First-principles data

## Y$_{3}$MnNi$_{8}$ [R3m, rhombohedral]
DFT-r2SCAN results
N(E$_{F}$): 0.57 per eV per atom

## Y$_{4}$AsTe$_{3}$ [Cmmm, orthorhombic]
r²SCAN+rVV10 results
Fermi-level DOS including spin-orbit effects: 0.42 per eV per atom

## SrPt [P63/mmc]
DFT-r2SCAN results
shear modulus of elasticity: 26.4 GPa
E: 69.5 GPa
Poisson's ratio: 0.31
mass per unit volume: 8.53 g/cm³
hydrostatic bulk modulus: 60.3 GPa
elastic anisotropy index Aᵁ: 0.21

## YPtCuSi$_{2}$ [P4/nmm, tetragonal]
DFT-r2SCAN results
CIE 1976 lightness: 72
CIELAB a*: 0.00
b* (CIELAB color): 2
C*$_{ab}$: 2

## LaH$_{2}$I [R$\bar{3}$m, rhombohedral]
DFT-r2SCAN results
r2SCAN band gap without spin-orbit coupling: 2.58 eV

## ScAlIrO$_{6}$ [P$\bar{3}$1c, trigonal]
DFT-r2SCAN results
effective mass of conduction electrons within the a–b plane: 8.0 m₀
m$_{e}$*[001]: 7.3 m₀

## Au$_{3}$In$_{2}$Sb$_{2}$ [C2/m, monoclinic]
DFT-r2SCAN results
remark: metallic, and in good metals electrons carry most of the heat
Pugh's ratio B/G: 3.67
longitudinal wave velocity: 3.11 km s⁻¹
transverse sound velocity: 1.39 km s⁻¹
Debye velocity: 1.57 km s⁻¹
Debye characteristic temperature: 162 K
theoretical minimum κ$_{L}$: 0.39 W m⁻¹ K⁻¹

## MgPdCm2O6 [P21/c]
r²SCAN shifted to the HSE06 gap results
long-wavelength index of refraction: 2.36
optical permittivity ε$_{opt}$: 5.55
refractive index n (λ = 589 nm): 2.47
birefringence Δn at long wavelengths: 0.036
Δn(589 nm): 0.041
Abbe number: 14

## NaOH·4H2O [P212121]
r²SCAN+rVV10 results
elastic constant C$_{11}$: 26.2 GPa
elastic constant C$_{12}$: 8.5 GPa
elastic constant C$_{13}$: 11.0 GPa
elastic constant C$_{22}$: 26.8 GPa
elastic constant C$_{23}$: 12.7 GPa
elastic constant C$_{33}$: 43.3 GPa

## Co$_{5}$NiPt$_{4}$ [Pmmm, orthorhombic]
DFT-r2SCAN results
magnetic polarization J: 1.13 T
degree of spin polarisation at the Fermi energy: -52 %

## K$_{3}$LaO$_{3}$ [Imma, orthorhombic]
DFT-r2SCAN results
electron DOS effective mass: 0.61 m₀
effective density of states in the conduction band at 300 K: 1.2e+19 cm^-3
energy offset of the second conduction band from the first: 1.53 eV
hole effective mass m$_{p}$*: 4.5 m₀
m*$_{DOS}$,h: 10 m₀
effective valence band density of states (300 K): 8e+20 cm^-3

## MoCoNi$_{6}$ [Amm2, orthorhombic]
DFT-r2SCAN results
occupation n_4d per Mo atom: 5.4
occupied Mo 4d band center relative to the Fermi level: -3.66 eV
occupation n_3d per Co atom: 7.7
occupied Co 3d band center relative to the Fermi level: -2.70 eV
occupation n_3d per Ni atom: 8.8
occupied Ni 3d band center relative to the Fermi level: -2.22 eV

## Re$_{4}$Xe$_{3}$O$_{10}$F$_{14}$ [P$\bar{1}$, triclinic]
DFT-HSE06 results
theoretical direct gap E$_{g}$^dir: 3.24 eV
theoretical band gap including spin-orbit coupling: 3.21 eV
theoretical minimum vertical band gap in the presence of SOC: 3.21 eV

## Cs$_{3}$AcV$_{2}$S$_{8}$ [P$\bar{3}$m1, trigonal]
r²SCAN+rVV10 results
avg. Bader vol. (Cs): 39.3 Å^3
avg. Bader vol. (Ac): 24.4 Å^3
avg. Bader vol. (V): 9.8 Å^3
avg. Bader vol. (S): 36.8 Å^3

## TaCu [Pmmn, orthorhombic]
DFT-r2SCAN results
interband contribution to ε$_{2}$ at 0.5 eV: 21
interband contribution to ε$_{2}$ at 0.75 eV: 26
interband contribution to ε$_{2}$ at 1 eV: 30
interband contribution to ε$_{2}$ at 1.25 eV: 25
interband contribution to ε$_{2}$ at 1.5 eV: 27
interband contribution to ε$_{2}$ at 2 eV: 25

## Cs$_{2}$AuF$_{4}$ [P4/mmm, tetragonal]
DFT-r2SCAN results
average volume per atom: 25 A^3/atom

## Zr$_{3}$GaC [Cmcm, orthorhombic]
DFT-r2SCAN results
elastic constant C$_{44}$: 95.3 GPa
elastic constant C$_{55}$: 101 GPa
elastic constant C$_{66}$: 115 GPa

## RbPaOSe$_{2}$ [P2$_{1}$/m, monoclinic]
r²SCAN+rVV10 results
ΔE(VB1–VB2): 0.01 eV

## K$_{2}$InTiCl$_{6}$ [P$\bar{1}$, triclinic]
r²SCAN+U+rVV10 shifted to the HSE06 gap results
theoretical absorption onset energy minus bandgap: 0.13 eV
photon energy at which the direct absorption coefficient reaches 10 μm⁻¹: 3.16 eV
direct contribution to the absorption coefficient at 589 nm: 0.00 per μm
ideal solar cell efficiency for a 0.5 μm thick absorber with direct absorption only: 7.6 %

## C13H8BrClFNO [P-1]
r²SCAN+rVV10 results
Pugh's ratio B/G: 2.33
longitudinal wave velocity: 3.14 km s⁻¹
transverse sound velocity: 1.64 km s⁻¹
Debye velocity: 1.84 km s⁻¹
Debye characteristic temperature: 244 K
theoretical minimum κ$_{L}$: 0.71 W m⁻¹ K⁻¹

## Rb$_{2}$KWO$_{3}$F$_{3}$ [Fmm2, orthorhombic]
DFT-r2SCAN results
average electron effective mass: 5.60 m₀

## MgCd2MnTe4 [Pmm2]
r²SCAN + spin-orbit coupling results
magnetic anisotropy constant K: 0.029 MJ/m³
magnetocrystalline anisotropy (MCA): 0.048 meV per magnetic atom

## CsSrRuCl$_{6}$ [P312, trigonal]
r²SCAN+rVV10 results
formation enthalpy: -1.8 eV per atom

## HfCuGa [P63mc]
DFT-r2SCAN results
CIE 1976 lightness: 74
CIELAB a*: 3
b* (CIELAB color): 5
C*$_{ab}$: 6